First-principles data

Formula; Space group; Case; Method; Work function [eV]
ScAgSn2(111); P4/mmm; -; DFT (r2SCAN); 4.2
LaRh3P(100); I4mm; -; DFT (r2SCAN); 3.8
V13Re2(011); P-1; -; DFT (r2SCAN); 4.0
FeCo3Al2(10-13); P-3m1; -; DFT (r2SCAN); 4.6
Cu7Al(110); Fm-3m; -; DFT (r2SCAN); 4.5
Y4PdZn; F-43m; (110) surface; DFT (r2SCAN); 3.3
NbW4(01-18); R-3m; -; DFT (r2SCAN); 4.4
Ti3Si(100); P42/n; -; DFT-PBEsol; 3.8
YbPd(211); Pm-3m; -; DFT (r2SCAN); 3.0
SrPtSi(520); P213; -; r2SCAN+rVV10; 3.6
Y3Rh4Hg(01-15); R-3m; -; DFT (r2SCAN); 3.3
YFe5B2(130); Immm; -; DFT (r2SCAN); 3.9
Mn3Pd7(30-1); C2/m; -; DFT (r2SCAN); 4.6
ZrNbN; P4/nmm; (210) surface; DFT (r2SCAN); 3.3
ZrTa2C3(10-12); P-3m1; -; DFT (r2SCAN); 3.4
SrRuSi2; Cmcm; (061) surface; DFT (r2SCAN); 3.5